Computed values

## cubic gallium(III) arsenide, B_{Ga}-Va_{As}, ground-state configuration in each charge state
hybrid DFT (HSE06) results
remark: a charge isn't stable at this strain
transition level above the valence band top at -2% biaxial strain in the (001) plane in the most favourable orientation (+3/+1): -0.139 eV

## zinc blende Si0.5Ge0.5, Va_{Si}, alloy with ordered site occupancies, energetically preferred defect structure taken separately for each charge
hybrid DFT (HSE06) results
remark: the spin is unsure; it may have changed its form; not checked against measurements
transition level above the valence band top at -2% biaxial strain in the (001) plane in the most favourable orientation (0/-1): 0.552 eV